Simulation summary

Bi2CaO4(010) slab in C2/m, 8.8 Å film by SOGGA (remark: doubtful: it includes the strain energy of another functional's geometry) -> surface energy 0.87 J/m²
beta-triberyllium dinitride(10-10) slab, 4.9 Å film by r²SCAN -> surface energy 1.77 J/m²
AlCu2Sc3(101) slab in P4/mmm, 9.2 Å film by PET-OMat-S (machine-learned potential) -> surface energy 1.44 J/m²
magnesium dicarbide (MgC2) in P42/mnm, (100) surface plane, 7.8 Å film by LDA (remark: doubtful: it includes the strain energy of another functional's geometry) -> surface energy 1.36 J/m²
TaTlRa2O6(110) slab in Fm-3m, 6.0 Å film by PBEsol -> surface energy 1.03 J/m²
Al5P2As3 in C2, (100) surface, 13.3 Å film by PBEsol -> surface energy 1.50 J/m²
Hf4C2SbAs(11-20) slab in P-6m2, 8.4 Å film by HSE06 (remark: doubtful: it includes the strain energy of another functional's geometry) -> surface energy 2.00 J/m²
ThPtAl in P-62m, (10-10) surface, 6.2 Å film by PET-OMat-S (machine-learned potential) -> surface energy 1.32 J/m²
Co4Ir3(11-20) slab in R-3m, 3.9 Å film by SevenNet-l3i5 (machine-learned potential) -> surface energy 2.81 J/m²
TlKO(010) slab in C2/m, 5.4 Å film by HSE06 -> surface energy 0.31 J/m²
NiPtCo2(100) slab in I4/mmm, 3.6 Å film by EAM (force field) -> surface energy 2.48 J/m²
AlGa8Pd6(10-11) slab in R-3, 11.7 Å film by BLYP (remark: doubtful: it includes the strain energy of another functional's geometry) -> surface energy 0.67 J/m²